Li2CaAsP (Fmm2), Fmm2 order / PET-OMat-S (machine-learned potential) / isotropic aggregate V_S 2.958 km/s / Debye temperature from elastic constants 372.8 K
HfZr2Pt4As4 (I-42m, tetragonal) / r2SCAN / hole effective mass (harmonic mean over directions) 0.262 m_e
Ti4CoPd (P4/mmm) / PBEsol / formation enthalpy -0.4 eV atom⁻¹
InAl4P2As3 (Imm2, orthorhombic) / r2SCAN / formation enthalpy -0.6 eV atom⁻¹